Calculated properties

Ba2CN2I2 (C2/m), neutral Ba vacancy, 28-atom cell by r²SCAN → net spin moment of the cell 2 μB, largest spin moment on one atom 0.395 μB
mercury tungstate (#15), F-on-O substitution (4-fold site), substituted fraction x = 1/16 by r2SCAN+rVV10 (remark: doubtful: it includes the strain energy of another functional's geometry) → substitution energy 0.44 eV
magnesium cadmium zinc oxide (MgCdZn2O4) (#121), neutral Mg vacancy, 32-atom cell, chemical potentials of the pure elements by BEEF-vdW → defect formation energy 8.08 eV
scandium gallium aluminum nitride (Sc2Ga3AlN6) (#12) by GGA-PBEsol → volume 9.8 Å³ per atom
InAl4PAs4 (#8) by optB86b-vdW (remark: doubtful) → mean electron mass 0.34 electron masses
ordered Mg0.5Cd0.5Se (#156), P-on-Se substitution (site 5 of 6), substituted fraction x = 1/24 by r²SCAN → lattice constant a 4.294 Å, lattice constant c 20.72 Å, mean distance from the doped site to its 4 nearest neighbours 2.569 Å, change in volume per atom -0.095 %
ScAuGa intermetallic (#194), (11-20) face, 4.4 Å slab by r²SCAN → work function 4.26 eV
ordered Cd0.5Zn0.5O (#33), (010) face, 13.7 Å slab by HSE → electron affinity 4.64 eV